{"compound": "ZrNbTi₆Si₈", "space_group": "P2/m", "method": "DFT-HSE06", "density of states within about 0.4 eV of the Fermi level [states/eV per atom]": 0.431}
{"compound": "TaWMo₂", "system": "film with its surfaces parallel to the (010) planes, about 9 Å thick, orientation given in the ordered crystal's axes, with niobium in place of the outermost molybdenum", "method": "DFT (LDA)", "work function [eV]": 4.86}
{"compound": "Ni₄CuAuAl₁₀", "space_group": "C2", "method": "EAM (force field)", "transverse speed of sound in a polycrystal [km/s]": 2.645, "elastic Debye temperature [K]": 356.9}
{"compound": "VPt₃", "space_group": "P6₃/mmc", "method": "PBEsol+DMFT", "calculated band gap [eV]": 0.00}
{"compound": "2H-YCuO2", "space_group": "P63/mmc", "system": "Zn substituting for Cu, 1 in 8", "method": "DFT-HSE06", "calculated widest gap near the Fermi level [eV]": 2.259, "calculated gap between filled and empty levels [eV]": 0.667, "net spin moment of the cell [μB]": 1, "largest spin moment on one atom [μB]": 0.179, "expt.": "undoped YCuO2 (phase not stated): optical gap = 3.5 eV"}
{"compound": "Ba2SrSb2", "space_group": "P-3m1", "system": "Bi substituting for Sb, 1 in 12", "method": "DFT-r2SCAN", "lattice constant a [Å]": 5.806, "lattice constant c [Å]": 7.407, "mean distance from the doped site to its 8 nearest neighbours [Å]": 3.618, "change in volume per atom [%]": 0.380}
{"compound": "PdIn₂", "space_group": "Fm3̄m", "system": "(111)-oriented surface, 18.3 Å thick", "method": "r2SCAN+D3(BJ)", "work function [eV]": 4.10}
{"compound": "SrHOBr", "space_group": "C2/m", "method": "evGW@r2SCAN", "calculated widest gap near the Fermi level [eV]": 7.586, "calculated gap between filled and empty levels [eV]": 7.586}
{"compound": "ZrTiGe", "space_group": "I4/mmm", "method": "DFT-r2SCAN", "volume [Å³/atom]": 18.1}
{"compound": "Ca₂Pt₃PdAl₄", "space_group": "P4̄m2", "system": "neutral calcium on the aluminum site (site 3 of 3), 30-atom simulation cell", "method": "DFT-r2SCAN", "density of states within about 0.4 eV of the Fermi level [states/eV per atom]": 0.418}
{"compound": "Zr2NiAsP", "space_group": "P63/mmc", "system": "(11-20) surface, 3.8 Å film", "method": "DFT-HSE06", "work function [eV]": 4.08}
{"compound": "AgNCO", "space_group": "R3̄", "system": "indium replacing silver, doped with 8.33% indium", "method": "DFT-HSE06", "calculated widest gap near the Fermi level [eV]": 3.786, "calculated gap between filled and empty levels [eV]": 3.786}
{"compound": "AuI", "space_group": "Cmme", "system": "sulfur replacing iodine, 1 of 16 replaced", "method": "DD-r2SCANH", "calculated widest gap near the Fermi level [eV]": 1.556, "calculated gap between filled and empty levels [eV]": 0.606, "net spin moment of the cell [μB]": 1, "largest spin moment on one atom [μB]": 0.552}
{"compound": "MoIr₅Al₄", "space_group": "P4/mmm", "method": "DFT-r2SCAN", "volume [Å³/atom]": 13.7}
{"compound": "Cu2Cr3SbSe8", "space_group": "R-3m", "system": "neutral Se vacancy (next to 2 Cr, 1 Cu and 1 Sb), 28-atom cell", "method": "r2SCAN+rVV10", "density of states within about 0.4 eV of the Fermi level [states/eV per atom]": 0.264, "spin polarisation near the Fermi level [%]": 30.12, "net spin moment of the cell [μB]": 17.08, "largest spin moment on one atom [μB]": 3.109}
{"compound": "Sc₂TiZnN", "space_group": "P4/mmm", "system": "neutral hydrogen at an interstitial site, 30-atom simulation cell", "method": "WC", "density of states within about 0.4 eV of the Fermi level [states/eV per atom]": 0.554}
{"compound": "Nb₅Ir₄Rh", "space_group": "P4/mmm", "system": "palladium replacing rhodium, 1 of 4 replaced", "method": "r2SCAN+SOC", "remark": "doubtful: it includes the strain energy of another functional's geometry", "substitution energy [eV]": 0.23}
{"compound": "Hf₄PtS₁₀", "space_group": "C2/m", "system": "two-dimensional (2D) nanosheet, 1L nanosheet", "method": "HSE06+D3(BJ)", "remark": "doubtful: the run may have ended in a false, metastable or unconverged electronic or spin state", "electron affinity [eV]": 4.76}
{"compound": "Hf3TaSe4Te4", "space_group": "Cm", "system": "sheet, 1 layer", "method": "rev-vdW-DF2", "formation energy [eV/atom]": -0.84}
{"compound": "WCoGe", "space_group": "P31m", "system": "antimony replacing germanium (9-fold site), 1 of 9 replaced", "method": "DFT-HSE06", "remark": "doubtful: the cell isn't fully relaxed", "substitution energy [eV]": 0.82}
{"compound": "ZnGa₂GeO₆", "space_group": "P3̄m1", "system": "neutral vacant oxygen site (next to 3 Ga), 40-atom simulation cell", "method": "r2SCANh", "calculated widest gap near the Fermi level [eV]": 0.800, "calculated gap between filled and empty levels [eV]": 0.800}
{"compound": "In₆N₂P₃As", "space_group": "Cm", "system": "neutral vacant indium site (site 2 of 4), 36-atom host supercell, chemical potentials taken from the elemental phases", "method": "r2SCAN+D3(BJ)-ATM", "formation energy [eV]": 3.00}
{"compound": "WRu₂Pt", "space_group": "Cmcm", "method": "MACE-MPA-0 (machine-learned potential)", "volume [Å³/atom]": 14.7}
{"compound": "Ti₃Sn", "space_group": "Pm3̄m", "system": "lutetium replacing tin, 1 of 8 replaced", "method": "PBEsol+SOC", "density of states within about 0.4 eV of the Fermi level [states/eV per atom]": 1.405}